Calculated properties

Formula & Space group & Method & Absorption of a small sphere in water (400 to 700 nm) [μm²/μm³] & Absorption of a small sphere in water (700 to 1350 nm) [μm²/μm³] \\
\hline
Hf5Rh2In4 & Pbam & r2SCAN & 13 & 4.3 \\
La$_{21}$Mn$_{8}$C$_{12}$Bi$_{7}$ & Fm-3m & r2SCAN & 14 & 6.0 \\
Ni$_{2}$RhTe$_{4}$ & Imma & r2SCAN & 19 & 6.0 \\
Sr2IrAl3 & P63/mmc & r2SCAN & 17 & 6.6 \\
TaMo6 & I4/mmm & r2SCAN & 9.6 & 3.8 \\
CaPtZn & Pnma & r2SCAN & 19 & 7.0 \\
LiV4Ru5 & P4/mmm & r2SCAN & 6.8 & 2.7 \\
Y$_{3}$Rh$_{4}$Zn & P4/mmm & r2SCAN & 22 & 6.0 \\
YPd$_{7}$Cu$_{5}$ & Imm2 & r2SCAN & 15 & 5.5 \\
γ′-TiCo$_{3}$ & - & r2SCAN & 8.8 & 3.0 \\
Y$_{5}$Ni$_{2}$Cu & I4/mcm & r2SCAN & 21 & 5.3 \\
AuSn$_{2}$Se & R-3m & r2SCAN+rVV10 & 11 & 3.3 \\